DFT results

[r2SCAN on HSE06 geometries] 4H-carborundum (P63mc, #186), Si-site Co, 4H polytype, charge -1, spin 2, on the hexagonal site of Si, about Cs symmetry, nucleus: Co with 4 C at 1.98 to 2.00 Å, part of the defect and with the most spin (remark: transition-metal guests' couplings missed their lab check; the ground state is unsure; the orbital term is left out, and may be large; in a test radical the isotropic part was over 25% off the all-electron value): isotropic hyperfine coupling constant of ⁵⁹Co = -63.3 MHz, axial part (A_∥ − A_iso)/2 of the ⁵⁹Co hyperfine coupling = 36.4 MHz
[r²SCAN] InGaZnO4 in the amorphous state, Ga atom (bonded to 4 O; 3.05 Å from the defect) at interstitial H (charge -1; as H on metal; nearest metals In at 1.8 Å, In at 2.0 Å, Ga at 3.0 Å, Ga at 3.0 Å and In at 3.1 Å) (remark: such values missed their lab check; a learned potential made the glass; usually not the lowest form at this charge; includes a lasting rearrangement of the glass): ⁷¹Ga quadrupolar coupling constant C_Q = 20.1 MHz, EFG tensor asymmetry = 0.70
[HSE] alpha-quartz silicon(IV) oxide, F interstitial paired with the H interstitial, spin magnetic moments of 1 and 0 μB in charge states +1 and 0, respectively, metastable in charge state 0 (remark: from an extrapolated curve; such values missed their lab check): lattice relaxation energy in charge state +1, starting from the relaxed structure of charge state 0 = 1.62 eV, Huang–Rhys factor on the q = +1 potential energy surface, starting from the q = 0 structure = 31
[GGA-PBEsol] hydroxylated monoclinic HfO2(001) (bridging OH density 7.6 nm⁻²), band of the Si-O stretch of O bonded to two Hf and Si (mixed with the skeletal bend at Si bonded to three C and O; one mode per cell) at the reacting site after the step O-H* + SiMe3(NMe2) → O-SiMe3* + HNMe2, in-plane cell area of 1.1 nm² (remark: not checked against measurements; the product may have lower forms): out-of-plane IR intensity per cell = 190 km/mol
[r²SCAN] (20-23)[1-210] symmetric tilt grain boundary in AlB2-type TiB2 (remark: not checked against measurements): W_sep referenced to bulk-cut surfaces after relaxation = 3.81 J/m2, work of cohesion of the perfect crystal across the grain-boundary planes = 7.25 J/m2
[LDA + Kubo-Greenwood on PBEsol geometries] Cu (Fm-3m), randomly placed interstitial O atoms, 5.8 per 100 lattice sites, atoms at rest, averaged over directions (remark: not checked against measurements): electrical resistivity in the T → 0 limit = 38.7 μΩ cm, ρ_res/c (c = defect concentration) = 6.7 μΩ cm per % of sites
[PBE0-D3(BJ)//ωB97X-D3(BJ)] the gas-phase dissociation Mo(CO)3(NH3) → Mo(CO)2(NH3) + CO (remark: not checked against measurements; a ground state's spin is unsure): D_0 = 2.76 eV
[RPBE on rescaled rev-vdW-DF2 geometries] Mg in place of one Si atom in the top plane of the Si-terminated CoSi2(111) surface (remark: the same calculation in rev-vdW-DF2 missed its lab check on pure metals; the thin clean slab is slightly more stable with its upper planes slid): substitutional energy of Mg at the Si site (μ_Mg and μ_Si from the pure solids) = 0.52 eV, ΔE_seg (this site minus the equivalent site at 6.1 Å depth) = -0.71 eV
[scalar-relativistic MP2] an isolated pair of neutral Au and Tl atoms, lowest electronic state found, head-on collision, by centre-of-mass energy (remark: not checked against measurements; lacks spin-orbit coupling, which matters here): internuclear separation at closest approach for E = 1 eV = 2.019 Å, internuclear separation at closest approach for E = 3 eV = 1.944 Å, internuclear separation at closest approach for E = 10 eV = 1.790 Å, internuclear separation at closest approach for E = 30 eV = 1.587 Å, internuclear separation at closest approach for E = 100 eV = 1.317 Å
[optB88-vdW//rev-vdW-DF2] Mo(321) slab with a C6H6 adsorbate layer, in-plane cell area 1.67 nm² (remark: not checked against measurements; a forced packing, past saturation): mean adsorption energy per adsorbate at 3.0 per nm² (negative values mean binding) = -1.52 eV
[r²SCAN] baddeleyite (zirconium(IV) oxide), O-site N paired with an O vacancy, minimum-energy configuration at every charge state (remark: its two charges lie on unlike sites or axes; not checked against measurements): (0/−1) CTL above the VBM = 3.66 eV, linear pressure coefficient of ε(0/-1) − E_VBM = 6 meV/GPa, linear pressure coefficient of E_CBM − ε(0/-1) = -5 meV/GPa
[r2SCAN+rVV10] MeOH adsorbed on bare θ-TaN(0001), ending in Ta, 1.12 intact molecules per nm² (remark: the surface is metastable, as it has a lower form; at best metastable, as a reacted form is lower in r2SCAN+rVV10): deformation energy of the surface = 0.10 eV, deformation energy of the adsorbate = 0.04 eV, interaction energy between the distorted adsorbate and distorted surface = -1.26 eV, ΔE_c,nl on adsorption (nonlocal dispersion term) = -0.23 eV, ΔZPVE upon adsorption = 0.04 eV, highest normal-mode wavenumber of the adsorbate in the harmonic approximation = 3640 cm-1
[LAK on r2SCAN geometries] amorphous ternary oxide containing indium and zinc in a mole ratio of 2 to 1, O atom (bonded to 2 In and 1 Zn; 2.47 Å from the defect) at interstitial H (charge -1; as H on metal; nearest metals Zn at 1.7 Å, In at 1.8 Å, Zn at 3.0 Å, In at 3.2 Å and In at 3.3 Å) (remark: such values missed their lab check; a learned potential made the glass; usually not the lowest form at this charge): ¹⁷O quadrupolar coupling constant C_Q = 3.18 MHz
[RPBE] Mo monomer on W(110) with a quarter of the first-layer atoms replaced by Bi (remark: the same calculation in r2SCAN+rVV10 missed its lab check on metal adatoms; the adatom is metastable, as it's lower once it enters or rearranges the surface; the added element's arrangement is assumed): energy change on adsorbing an isolated atom on the surface (negative if bound) = -3.942 eV
[r²SCAN] (21-32) twin boundary in hcp Ru (remark: not checked against measurements): work of separation of the interface = 4.93 J/m2
[HSE06 on r2SCAN+rVV10 geometries] Ba:ZrO2 in the antipolar Pbca phase, 3.12 cation% Ba, with compensating V_O on 1.56% of O sites, ε_xx = ε_yy = -3% referred to the polar phase's (111) plane, this phase's own lowest-energy orientation, one SQS realization, Zr31BaO63 (remark: not checked against measurements): HOMO offset relative to the polar Pca2_1 film, with levels aligned at the anions = -0.05 eV, CBM relative to the polar Pca21 film's CBM, anion-aligned = 0.03 eV